At the r2SCAN level, monoclinic PSc4Se2Te (P2/m) shows a nearest neighbours (Sc–P) of 2.60 Å, a nearest neighbours (Sc–Se) of 2.67 Å and a nearest neighbours (Sc–Te) of 2.88 Å.

At the r2SCAN+U level, cubic Co4Cu3O12 (Im-3) shows a colour CIELAB (L*) of 65, a colour CIELAB (a*) of -1, a colour CIELAB (b*) of 1 and a colour CIELAB (C*) of 1.

According to r2SCAN+rVV10, cubic GaTe8Ti4 (F-43m) has a states at the Fermi level of 0.14 per eV per atom.

At the r2SCAN+rVV10 level, tetragonal OSbSe2Y (P4/nmm) shows an electrons per atom (filled shells, O 2p) of 4.9, a band centre from the Fermi level (filled shells, O 2p) of -4.04 eV, an electrons per atom (filled shells, Se 4p) of 4.6 and a band centre from the Fermi level (filled shells, Se 4p) of -3.14 eV.

According to r2SCAN, monoclinic ordered YGe0.5Si0.5 (P21/m) has an elastic constant (C11) of 191 GPa, an elastic constant (C12) of 28.0 GPa, an elastic constant (C13) of 45.9 GPa, an elastic constant (C22) of 173 GPa, an elastic constant (C23) of 61.8 GPa and an elastic constant (C33) of 166 GPa.

According to r2SCAN, orthorhombic GaGe5LaMn6 (Amm2) has a nearest neighbours (Ge–Ge) of 2.45 Å, a nearest neighbours (Mn–Ge) of 2.58 Å, a nearest neighbours (Mn–Ga) of 2.59 Å and a nearest neighbours (La–Ge) of 2.91 Å.

According to r2SCAN, rhombohedral Ba2Cu15Pd2 (R-3m) has a quadrupole coupling size (Pd) of 77.0 MHz and a highest NQR line (Pd) of 23.1 MHz.

According to r2SCAN, tetragonal MgTaTi2 (P4/mmm) has an absorption of a small sphere in water (400 to 700 nm) of 16 μm²/μm³ and an absorption of a small sphere in water (700 to 1350 nm) of 5.0 μm²/μm³.

According to r2SCAN, monoclinic Eu3Ga4Ge6 (C2/m) has a shear modulus of 43.1 GPa, a Young's modulus of 104 GPa, a Poisson ratio of 0.21, a density of 6.85 g/cm³, a hydrostatic bulk modulus of 60.1 GPa and a universal anisotropy index of 0.26.

According to r2SCAN, tetragonal AgAu2In (I-4m2) has a volume of 18 Å³ per atom.

At the r2SCAN shifted to the HSE06 gap level, monoclinic Cu2F6Pd (C2/c) shows a refractive index at long wavelengths of 1.78, an electronic permittivity of 3.18, a refractive index at 589 nm of 1.89, a birefringence at long wavelengths of 0.236, a birefringence at 589 nm of 0.334 and a Abbe number of 6.4.

According to r2SCAN+rVV10 shifted to the HSE06 gap, triclinic C17H14O5S (P-1) has a refractive index at 589 nm (at 34° from a) of 1.59, a refractive index at 589 nm (along c) of 1.85 and a refractive index at 589 nm (at 48° from b) of 2.06.